{"compound": "B1 calcium polonide", "method": "r²SCAN+rVV10", "electron effective mass for density of states calculations [m_e]": 0.95, "effective density of states in the conduction band at 300 K [cm⁻³]": 2.3e+19, "energy separation to the next conduction band [eV]": 1.77, "hole effective mass [m_e]": 0.54, "density of states effective mass of holes [m_e]": 0.99, "valence band effective density of states Nv at 300 K [cm⁻³]": 2.5e+19}
{"compound": "Sc₅Co₄Pt", "space_group": "#123", "method": "r2SCAN", "interband ε2 at 3 eV": 16, "interband ε2 at 5 eV": 10}
{"compound": "MgZrInAl", "space_group": "Pmmm", "method": "r2SCAN", "Zr 4d contribution to N(EF) in states per eV per Zr atom": 0.72, "In 5s contribution to N(EF) in states per eV per In atom": 0.010, "In 5p contribution to N(EF) in states per eV per In atom": 0.14, "Al 3p contribution to N(EF) in states per eV per Al atom": 0.12}
{"compound": "Pd₄CuAu₄", "space_group": "#139", "method": "r2SCAN", "shear modulus [GPa]": 38.8, "E-modulus [GPa]": 108, "Poisson coefficient": 0.39, "crystal density [g/cm³]": 15, "incompressibility K [GPa]": 170, "universal anisotropy index A^U": 1.9}
{"compound": "Pd₃Pt₂Ag", "space_group": "#123", "method": "r2SCAN", "absolute value of the spin moment μS at the Pd site (SOC included) [μ_B]": 0.09, "absolute value of the spin moment μS at the Pt site (SOC included) [μ_B]": 0.13, "total spin moment (SOC included) [μB per formula unit]": 0.53}
{"compound": "V₄CrRu₃", "space_group": "#47", "method": "r2SCAN", "interband ε2 at 3 eV": 33, "interband ε2 at 5 eV": 12}
{"compound": "Nb₃Al₂C", "space_group": "#213", "method": "r2SCAN", "real dielectric function ε1(633 nm)": 0.96, "imaginary part of the dielectric constant at a wavelength of 633 nm": 27}
{"compound": "CaMgAu", "space_group": "#189", "method": "r2SCAN", "atomic volume [A^3/atom]": 23.5}
{"compound": "Sc₂B₃C₂", "space_group": "#65", "method": "r2SCAN", "CIE L*": 66, "a* value": 2, "yellowness (b*)": 4, "metric chroma C*ab": 5}
{"compound": "LiMgPd₂In₂", "space_group": "#164", "method": "r2SCAN", "ρλ figure of merit along the worst transport axis [×10⁻¹⁶ Ω m²]": 13.5}
{"compound": "Na2Zn(PO4)(OH)", "space_group": "P21/c", "method": "r2SCAN", "bulk elastic modulus [GPa]": 56}
{"compound": "TaNi4Zn5", "space_group": "P4/mmm", "method": "r2SCAN", "intraband plasma frequency [eV]": 4.37, "root-mean-square Fermi velocity [×10⁵ m/s]": 4.06, "electrical resistivity times electron MFP [×10⁻¹⁶ Ω m²]": 12.1, "plasma frequency along the direction where it is lowest [eV]": 3.73, "largest intraband plasma frequency [eV]": 4.65, "resistivity–mean free path product along the best axis [×10⁻¹⁶ Ω m²]": 10.3}
{"compound": "Rb₃Y(AsO₄)₂", "space_group": "#164", "method": "r2SCAN", "minimum As–O interatomic distance [angstrom]": 1.65, "minimum Y–O interatomic distance [angstrom]": 2.24, "minimum Rb–O interatomic distance [angstrom]": 2.68}
{"compound": "Eu₂YbNbO₆", "space_group": "#14", "method": "HSE06", "theoretical band-gap energy [eV]": 1.14}
{"compound": "Sr2InGeTe5", "space_group": "Cmc21", "method": "r²SCAN+rVV10", "magnitude of CQ(Ge) [MHz]": 29.8, "highest nuclear quadrupole resonance frequency of germanium [MHz]": 4.97}
{"compound": "W₂Fe₅AlB₂", "space_group": "#127", "method": "r2SCAN", "W 5d contribution to N(EF) in states per eV per W atom": 0.34, "Fe 3d contribution to N(EF) in states per eV per Fe atom": 0.47, "Al 3p contribution to N(EF) in states per eV per Al atom": 0.045, "B 2p contribution to N(EF) in states per eV per B atom": 0.065}
{"compound": "baddeleyite-type niobium oxynitride", "method": "r2SCAN", "E_f [eV atom⁻¹]": -1.99}
{"compound": "CaPb2S3", "space_group": "Immm", "method": "r²SCAN+rVV10", "electron effective mass along the b axis [m_e]": 0.20, "c-axis electron effective mass [m_e]": 0.37, "electron mass parallel to the a-axis [m_e]": 0.66}
{"compound": "Sr₃Ga₃Al₈", "space_group": "#71", "method": "r2SCAN", "electronic DOS at the Fermi energy [per eV per atom]": 0.34}
{"compound": "BaPd₂Au₃", "space_group": "#191", "method": "r2SCAN", "intraband plasma frequency [eV]": 4.88, "root-mean-square Fermi velocity [×10⁵ m/s]": 8.37, "electrical resistivity times electron MFP [×10⁻¹⁶ Ω m²]": 17.9, "plasma frequency along the direction where it is lowest [eV]": 4.72, "largest intraband plasma frequency [eV]": 4.96, "resistivity–mean free path product along the best axis [×10⁻¹⁶ Ω m²]": 17.2}
{"compound": "OsC₃O₃I₂", "space_group": "#12", "method": "r²SCAN+rVV10", "minimum C–O interatomic distance [angstrom]": 1.14, "minimum Os–C interatomic distance [angstrom]": 1.89, "minimum Os–I interatomic distance [angstrom]": 2.77}
{"compound": "Ba3Ru2IrO9", "space_group": "R-3m", "method": "r2SCAN", "elastic stiffness constant C11 [GPa]": 192, "elastic stiffness constant C12 [GPa]": 77.3, "elastic stiffness constant C13 [GPa]": 71.1, "elastic stiffness constant C33 [GPa]": 201, "elastic stiffness constant C44 [GPa]": 33.8, "elastic stiffness constant C14 [GPa]": 1.9}
{"compound": "Li₈NpS₆", "space_group": "#148", "method": "r2SCAN", "minimum Li–S interatomic distance [angstrom]": 2.39, "minimum Np–S interatomic distance [angstrom]": 2.70}
{"compound": "LaMn₂P₂", "space_group": "#139", "method": "r2SCAN", "magnitude of CQ(Mn) [MHz]": 17.7, "highest nuclear quadrupole resonance frequency of manganese [MHz]": 5.30, "electric field gradient (EFG) Vzz at phosphorus nuclei [×10²¹ V/m²]": -0.30, "asymmetry parameter of the electric field gradient at P": 0.00}